Crystal & Case & Method & Remark & Result \\
\hline
the reaction NiCl2* + SiI3* → NiCl* + SiClI3* on Ni-terminated δ-Ni2Si(100) (axes b < a < c) & - & harmonic transition-state theory on r²SCAN+rVV10//rev-vdW-DF2 & the same calculation in rev-vdW-DF2 missed its lab check on barriers; the path may rise further; only an estimate, as no saddle converged; further bonds break past the saddle & log10 of the forward rate constant in s⁻¹ (200 °C, per site at unit coverages) -1.5; log10 of the forward rate constant in s⁻¹ (300 °C, per site at unit coverages) 1.1; log10 of the forward rate constant in s⁻¹ (400 °C, per site at unit coverages) 2.9; log10 of the backward rate constant in s⁻¹ (300 °C, per site at unit coverages) 13.1 \\
amorphous In-Ga-Zn oxide (In:Ga:Zn = 4:1:1) & O atom (bonded to 2 In and 2 Zn; to 2 In and 1 Zn without the defect; 3.87 Å from the defect) at interstitial H (charge -1; as a hydroxyl; nearest metals Ga at 2.5 Å, Zn at 2.7 Å, In at 2.7 Å, Zn at 3.1 Å and In at 3.2 Å) & LAK on r²SCAN geometries & such values missed their lab check; a learned potential made the glass; it may ionize in a larger cell; metals trap two of the electrons, and in HSE06 such forms are almost never as stable as charge +1 & quadrupole coupling C_Q of ¹⁷O 2.52 MHz \\
gas-phase reaction HMe-amd → CH3NCCH2 + CH3NH2 & HMe-amd: N,N'-dimethylacetamidine & transition-state theory on ωB97M(2)//PBE0-D3(BJ) with Lindemann falloff & the same calculation in ωB97M-V missed its lab check on main-group rates & log10 of the rate constant in s⁻¹ (300 °C, in 100 Pa of N2) -16.3 \\
H$_{2}$(ads) on PhEt/Ru(0001) (PhEt coverage 1.3 nm⁻²) & 1.59 nm² cell, PhEt: ethylbenzene & optB88-vdW//rev-vdW-DF2 & the same calculation in rev-vdW-DF2 missed its lab check on clean surfaces; it may split as it lands; the clean surface's cell may differ in width & change in adsorption energy from the clean surface (positive if weaker) 0.04 eV \\